Simulation summary

Q: What does HSE06 on r2SCAN geometries give for an O atom (bonded to 2 Ga and 1 Zn; 3.82 Å from the defect) at interstitial H (charge +1; as a hydroxyl; nearest metals Ga at 2.4 Å, Zn at 2.5 Å, Zn at 2.5 Å, Zn at 2.7 Å and Zn at 2.7 Å) in Ga-Zn-O in the amorphous phase (Ga:Zn at. ratio 1:2) (remark: such values missed their lab check; a learned potential made the glass; includes a lasting rearrangement of the glass; the sign means little, as η is near 1)?
A: The ¹⁷O quadrupolar coupling constant C_Q is 4.17 MHz.

Task: estimate the HSE06 on r2SCAN geometries result for an O atom (bonded to 1 In, 1 Ga and 1 Zn; 2.60 Å from the defect) at interstitial H (charge +1; as a hydroxyl; nearest metals Ga at 2.6 Å, Ga at 2.6 Å, In at 2.7 Å, Zn at 2.8 Å and Ga at 2.8 Å) in amorphous InGaZnO_x (In/Ga/Zn molar ratio 2/3/1) (remark: such values missed their lab check; a learned potential made the glass; includes a lasting rearrangement of the glass).
Answer: ¹⁷O quadrupolar coupling constant C_Q 4.28 MHz

Q: What does DFT (r2SCAN) give for an O atom (bonded to 1 In and 1 Ga; 2.88 Å from the defect) at interstitial H (charge -1; as H on metal; nearest metals Ga at 1.6 Å, In at 1.9 Å, Ga at 2.9 Å, Ga at 3.3 Å and In at 3.6 Å) in In-Ga-O in the amorphous phase (In:Ga at. ratio 1:2) (remark: such values missed their lab check; a learned potential made the glass; usually not the lowest form at this charge)?
A: The ¹⁷O quadrupolar coupling constant C_Q is -5.70 MHz and the ηQ is 0.59.

Q: What does r2SCAN with semicore states give for an O atom (bonded to 2 Ga and 1 Zn at 1.84 to 2.02 Å) in Ga-Zn-O in the amorphous phase (Ga:Zn at. ratio 2:1) (defect-free quenched configuration #6) (remark: such values missed their lab check; a learned potential made the glass)?
A: The ¹⁷O quadrupolar coupling constant C_Q is 4.99 MHz.